At the r2SCAN+rVV10 with HSE06 band edges level, Ru(i) in orthorhombic Sb2S3 (remark: a lower state may be missing; less sure for a partly filled d or f shell; a charge may not be stable; an unsure finite-size correction) shows a transition level (6+/4+) above E_v of 0.18 eV and a transition level (6+/4+) below E_c of 1.65 eV. According to GGA-PBEsol, the band of the Al-O stretch of O bonded to Al, Ga and Zn (mixed with the skeletal bend at Ga bonded to five O; one mode per cell) at the reacting site before the step O-AlMe(OiPr)* + H2O → O-Al(OH)(OiPr)* + CH4 (earlier: AlMe2(OiPr) monomer binds at O-H and loses Me as CH4) on a-InGaZnO4 (6.9 OH/nm²) (cell covering 1.2 square nanometres) (remark: one small patch, and a learned potential made the glass) has a mean bond distance of the stretching bonds of 1.774 Å. According to r2SCAN on HSE06 geometries, Zr(Al) in w-AlN (charge 0, spin 1/2, about Cs symmetry, nucleus: Zr with 5 N at 2.06 to 2.74 Å, part of the defect and with the most spin) (remark: not checked against measurements) has a quadrupole interaction constant eQV_zz/h for zirconium-91 of -22.2 MHz. At the PBEsol on HSE06 geometries level, C on O's site next to Hf on Zr's site in monoclinic ZrO2 (P21/c) (charge +1, spin 1/2, on the O site with 3 Zr at a mean 2.09 Å, about C1 symmetry, nucleus: O with 3 Zr at 2.05 to 2.15 Å, 2.75 Å from the atom with the most spin) (remark: the sign means little, as η is near 1) shows a ¹⁷O nuclear quadrupole coupling e²Qq/h of 0.31 MHz. At the harmonic transition-state theory on rev-vdW-DF2 level, the reaction Ni(CH2CHCH2)(Cp)* → Ni(Cp)* + CH2CHCH2* on Ni-terminated δ-Ni2Si(100) (axes b < a < c) precovered with 4.8 I per nm² (1.05 nm² of surface per periodic cell) (remark: this method missed its lab check on clean surfaces' barriers; a lower path may have been missed; DFT didn't follow the whole path; may be too fast, as any rise to the separated fragments isn't counted) shows a log10 of the rate constant of the forward reaction in s⁻¹ at 200 °C of 0.0, a log10 of the rate constant of the forward reaction in s⁻¹ at 300 °C of 2.1, a log10 of the rate constant of the forward reaction in s⁻¹ at 400 °C of 3.6 and a log10 of the unblocked reaction probability per gas-surface encounter at 300 °C (no blocking by the layer) of -8.7. At the r²SCAN level, the (Hf(Si)–Al(Si)) defect complex in alpha-quartz SiO2 (P3221) (charge 0, C1 symmetry, local vibrational mode: the only one, mostly of atoms other than the defect's Al, in a phonon gap) (remark: its lab check passed, but had no case like this) shows a harmonic wavenumber shift Δν for ¹⁸O-for-¹⁶O substitution at one oxygen atom 1.75 Å from the defect's aluminum of -36.5 1/cm. At the ωB97M-V/SMD//B3LYP-D4 level, the second transition state in the aqueous cleavage of the Si-O bond of Si(OH)3-OSiH3 (a cluster model of SiO2) by HF2⁻ (6 further explicit waters, etchant at 1 mol/L, associative path; at this point: Si-O breaks and H transfer) shows a Wiberg index of the scissile Si–O bond to the leaving group of 0.35, an IAO-derived charge of the silicon center of 1.91 e and a net atomic charge of the leaving O from IAO population analysis of -0.90 e. According to LAK on r2SCAN geometries, a Zn atom (bonded to 4 O; 3.77 Å from the defect) at interstitial H (charge -1; as a hydroxyl; nearest metals Zn at 2.2 Å, Zn at 2.2 Å, Zn at 2.6 Å, In at 2.7 Å and In at 2.9 Å) in In-Zn-O in the amorphous phase (In:Zn at. ratio 1:2) (remark: such values missed their lab check; a learned potential made the glass; it may ionize in a larger cell; metals trap two of the electrons, and in HSE06 such forms are almost never as stable as charge +1) has a ⁶⁷Zn C_Q of 12.3 MHz. According to HSE, the (S(O)–Ba(Hf)) defect complex in baddeleyite-type HfO2 (charge +1, spin 1/2, on the O site with 3 Hf at a mean 2.08 Å, about C1 symmetry, nucleus: S with 2 O at 1.66 to 2.02 Å, 3 Hf at 2.48 to 3.21 Å and 1 Ba at 2.84 Å, part of the defect and with the most spin) (remark: this charge is never the stable one; the isotropic part lacks core polarization) has an isotropic ³³S hyperfine constant of 206 MHz and an anisotropic ³³S hyperfine parameter b (A∥ = a + 2b) of 53.4 MHz. At the r2SCAN with semicore states level, a Zn atom (bonded to 4 O at 1.90 to 2.03 Å) in Ga-Zn-O in the amorphous phase (Ga:Zn at. ratio 1:5) (non-defective cell, melt-quench realization 5) (remark: such values missed their lab check; a learned potential made the glass; the sign means little, as η is near 1) shows a ⁶⁷Zn C_Q of -17.4 MHz. According to binary-encounter-Bethe (BEB) theory on G0W0 levels//ωB97X-D3(BJ), gaseous SnMe(NMe2)2 (name: bis(dimethylamido)(methyl)tin) (remark: not checked against measurements) has a total electron ionization cross section at 8 eV of 0.197 Å², a total electron ionization cross section at 10 eV of 1.10 Å², a total electron ionization cross section at 12 eV of 2.36 Å², a total electron ionization cross section at 15 eV of 4.94 Å², a total electron ionization cross section at 20 eV of 10.7 Å² and a total electron ionization cross section at 30 eV of 18.7 Å². According to rev-vdW-DF2, SiI2 adsorbed on the Si-terminated Mo3Si(110) surface pre-covered by 5.9 O nm⁻² (1.35 nm² of surface per periodic cell) (remark: the layer rearranges into a higher form than its reference, and a lower one may exist; an adsorbed state may be short-lived) has a q_ads (Bader) of -0.11 e, a ΔΦ_ads of -0.16 eV and a top harmonic vibrational frequency of the adsorbed species of 422 1/cm. According to TASK on r2SCAN geometries, cubic BN (F-43m) with a 1.56% O fraction on the N sublattice (1.3×10²¹ cm⁻³) (neutral dopants on a regular lattice, r2SCAN cell of the dopant-free crystal, SOC off) (remark: the same calculation in HSE06 missed its lab check; the mass is rough, as the band is strongly mixed) has a conduction-electron optical mass m_opt of 0.404 mₑ and an unscreened plasma frequency of 2.13 eV. According to RPBE on r2SCAN geometries, Ir-site Au in amorphous Ir45Ta55 (site-averaged) (remark: not checked against measurements; a learned potential made the glass; only 2 sites gave a value; sites were chosen for an easy hop of the host's atom) has an E_bind to an adjacent Ir vacancy (> 0 for attraction) of 0.14 eV and a vacancy-mediated migration barrier into an adjacent Ir vacancy of 0.70 eV. According to HSE, the (H(i)–Sr(Hf)) defect complex in ZrHfO4 (Pc) (ordered phase of the alloy, minimum-energy defect configuration at each q) (remark: not checked against measurements) has a change in defect formation energy at -1.5% volumetric strain under hydrostatic deformation, charge state -1, Fermi level at the VBM of 304 meV, a change in defect formation energy at +1.5% volumetric strain under hydrostatic deformation, charge state -1, Fermi level at the VBM of -294 meV, a strain-induced shift in formation energy under -2% in-plane biaxial strain on (001), q = -1, E_F = E_VBM of 512 meV, a strain-induced shift in formation energy under +2% in-plane biaxial strain on (001), q = -1, E_F = E_VBM of -481 meV, a ΔE_f (q = -1, E_F = E_VBM) at -1% strain under uniaxial stress along [100] of 58 meV and a ΔE_f (q = -1, E_F = E_VBM) at +1% strain under uniaxial stress along [100] of -55 meV. According to HSE, extra N atom at an interstitial site near the amorphous Al2O3/amorphous InGa3Zn2O8 interface (0.7 Å into the amorphous InGa3Zn2O8 from interface 2, bonded to 1 In + 2 O at charge +3, bonded to 1 Ga + 1 O + 2 Zn at charge -1) (remark: one site in one model; the glass itself may hold the carrier; includes a wider rearrangement of the stack; this method missed its lab check) has a defect level (+2/+1) above E_V of a-InGa3Zn2O8 of 2.21 eV, a (+2/+1) charge transition level below the CBM of amorphous InGa3Zn2O8 of 0.65 eV, a defect level (+2/+1) above E_V of a-Al2O3 of 1.83 eV, a (+2/+1) charge transition level below the CBM of amorphous Al2O3 of 3.61 eV, a defect level (+1/0) above E_V of a-InGa3Zn2O8 of 2.35 eV and a (+1/0) charge transition level below the CBM of amorphous InGa3Zn2O8 of 0.51 eV. According to r²SCAN, Mn diffusion along the coincidence interface of Cu(111) with bcc Ta(110) (commensurate 14:10 supercell, rotated 10.2°, with Ta strained 3.1%/-2.7%) (remark: this method missed its lab check; an idealized interface) has a substitutional Mn energy relative to the most stable Mn site there of 0.00 eV, an E(Mn_Cu + V_Cu pair) − E(most stable Mn state there) of 0.46 eV and an energy of interstitial or interstitialcy Mn above the most favourable Mn configuration there of 1.83 eV. According to HSE, a Si dangling bond (backed by two Si and one O) with Al in place of the Si near the interface of HfO2/SiO2 on Si(001) (0.5 Å deep in Si, interface 4, bottom Si(001)/SiO2 interface) (remark: one site in one model; this method missed its lab check) has an isotropic Al-27 hyperfine coupling constant of the atom with the largest spin density, charge state -1 of 654.7 MHz. At the r²SCAN level, missing O atom with F added, near the boundary of amorphous Hf0.5Zr0.5O2 on amorphous SiO2 (depth in a-Hf0.5Zr0.5O2 = 1.2 Å, relative to interface 1) (remark: one site in one model; a nearby site is lower; a lower state of another sort isn't counted; a lower structure may be missing; not checked against measurements) shows an E_b(F) at E_F = E_V of a-Hf0.5Zr0.5O2 (vs. free F atom, E_b > 0 means bound) of 3.81 eV and a binding energy of F relative to a free F atom (positive if bound), Fermi level at midgap of amorphous Hf0.5Zr0.5O2 of 5.92 eV. At the rev-vdW-DF2 level, a bilayer of H-WSTe (S-W-Te from the bottom) in AbA BaB stacking (stacking listed bottom to top, anions in uppercase) (remark: not checked against measurements; rough, as the gap is nearly or fully closed; sensitive to the choice of valence shells) shows an interlayer distance between facing atomic planes of 3.222 Å. According to r²SCAN, an O atom (bonded to 1 In and 2 Ga; 2.62 Å from the defect) at interstitial H (charge -1; as H on metal; nearest metals Ga at 1.6 Å, Ga at 2.9 Å, In at 3.4 Å, In at 3.4 Å and Ga at 3.5 Å) in In-Ga-O in the amorphous phase (In:Ga at. ratio 1:5) (remark: not checked against measurements; a learned potential made the glass; usually not the lowest form at this charge; without the cell's charged background, about 0.2 eV higher per unit of positive charge; with the core hole its sign may differ) has an initial-state oxygen 1s core-electron binding energy minus its mean value in the film without defects of 0.20 eV and an initial-state O 1s core-level binding energy shift relative to the same atom in the defect-free structure of -0.01 eV. According to HSE, an As-site vacancy near the interface of Al2O3 atop As-terminated GaAs(001) (9.4 Å into the GaAs from interface 1, the upper As-terminated (001) face of GaAs against Al2O3, at a site bonded to 4 Ga) (remark: one site in one model; a metastable level; this method missed its lab check) has a (+3/+2) charge transition level above the VBM of GaAs of 0.12 eV, an E_C − E_t (+3/+2, GaAs) of 1.13 eV, a defect level (+3/+2) above E_V of a-Al2O3 of 4.04 eV, a (+3/+2) charge transition level below the CBM of amorphous Al2O3 of 1.40 eV, a (+1/0) charge transition level above the VBM of GaAs of 0.76 eV and an E_C − E_t (+1/0, GaAs) of 0.49 eV. According to RPBE, a 2-atom Ru cluster on bare C54-TiSi2(001) (lowest form found, including any reaction with the surface) (remark: the same calculation in r2SCAN+rVV10 missed its lab check; may include a change of the surface itself; it reacts with the surface, and a lower structure may well be missing; the thin slab distorts; the surface is metastable, as it has a lower form) has an E_b/n relative to isolated adatoms (positive = attractive) of 0.17 eV. According to HSE06-D3(BJ) on r2SCAN+rVV10 geometries, a bilayer of SnSSe (S-Sn-Se from the bottom) in AbC BaC stacking (sites lettered from the bottom, anions in capitals) (remark: not checked against measurements; sensitive to the layer spacing, which this method didn't relax) has a relative energy ΔE (reference: AbC AcB stacking) of -8.43 meV per unit cell.